Simulation summary

DFT (r2SCAN) predicts that Cu2HgGeS2Te2 (space group C2, No. 5) (-1% biaxial strain in the (010) plane) has a unit-cell parameter a of 12.40 Å, a unit-cell edge length b of 5.910 Å, a c lattice constant of 5.788 Å, a density of 6.276 g cm⁻³, an average nearest-neighbor distance of 2.400 Å and a shortest center-to-vertex distance in the Te coordination polyhedron of 2.590 Å.